Computed values

## strontium copper oxide (Sr2CuO3) [No. 71]
LDA+U results
electronic density of states near the Fermi level (within about 0.2 eV): 0.120 states/eV per atom